DFT results

| crystal | case | functional | remark | result |
|---|---|---|---|---|
| OH-bearing a-InGaZnO4 + 6.9 HF(ads)/nm² in a rearranged geometry | 1.16 nm² cell | r2SCAN+rVV10 | a rebuilt layer, which a real surface needn't reach; one patch of a glass that a learned potential made | pre-modification mean Bader charge, lifted surface O bonded to 1 added H -1.24 e; mean Bader charge after the modification, lifted surface O bonded to 1 H of the added atoms -1.23 e |
| BO* on Al-terminated θ-CuAl2(001) | - | RPBE//rev-vdW-DF2 | the same calculation in rev-vdW-DF2 missed its lab check | formation energy relative to BH3(g), H2O(g) and H2(g) -1.34 eV |